Calculations on Sr2CdWO6 (Pmmn) with PBEsol yield a structural energy difference relative to the I4/m form of 55.47 meV/atom.
With optB86b-vdW, we obtain for monoclinic TaSnTe4 (P2/m) a calculated bandgap energy of 0.0 eV.
Calculations on Al4NPAs2 (P-42m) (on the lattice of Ga4NPAs2) with WC (remark: doubtful) yield an electronic DOS in a window of about ±0.2 eV centered on the Fermi energy of 0.033 states/eV per atom.
With PBE, we obtain for NbRu4MoC6 (P-6m2) (+4.5% uniaxial strain along [0001], other dimensions held) an electronic DOS in a window of about ±0.4 eV centered on the Fermi energy of 0.563 states/eV per atom.
Calculations on rhombohedral Fe2Ni5 (R-3m) (+0.75% isotropic strain within the (11-20) plane) with PBEsol yield a cell volume per atom of 11 Å³/atom.
Calculations on monoclinic W2Mo2Te5SSe2 (Cm) (-2.4% isotropic strain within the (100) plane) with rVV10 yield a cell volume per atom of 23 Å³/atom.
Calculations on tetragonal ZrGeO4 (I-4m2) with rigid-ion Morse (force field) (remark: doubtful: it relaxed to a cell whose proportions differ from the given one's by over 8%) yield a lowest Γ-point phonon frequency excluding acoustic modes (imaginary reported as negative) of 162.7 cm-1.
Calculations on Ruddlesden–Popper Sr3Ru2O7 (I4/mmm) (ε_[100] = -2%, uniaxial) with PBE yield a calculated bandgap energy of 0.0 eV.
With rSCAN, we obtain for CuInSi2O6 (C2/c) (remark: doubtful: it includes the strain energy of another functional's geometry) an enthalpy of formation of -2.2 eV per atom.
Calculations on trigonal TiCrN (P3m1) with PBEsol yield a lowest Γ-point phonon frequency excluding acoustic modes (imaginary reported as negative) of 232.7 cm-1.
Calculations on trigonal MgSnN2 (P3m1) (external pressure of 16 GPa) with RPBE yield a cell volume per atom of 13 Å³/atom.
Calculations on Ta2Mo2Co11Ni (Amm2) (-0.75% biaxial strain in the (001) plane) with MACE-MPA-0 (machine-learned potential) yield a strain energy E_s of 1.762 meV/atom and a mean in-plane stress σ_∥ (positive = tensile) of -3.201 GPa.